Calculated properties

AlSiO3 (P-31m, #162) by ensemble Monte Carlo (on r²SCAN's valleys corrected by HSE06) -> longitudinal electron mobility (∥ E, Monte Carlo) 35 cm² V⁻¹ s⁻¹, mean electron energy ⟨E⟩ (F = 100 kV/cm) 0.043 eV, average electron transit velocity for the first 50 nm traveled in a 100 kV/cm field 0.27 10⁷ cm/s, electron v_d (100 kV/cm) 0.28 10⁷ cm/s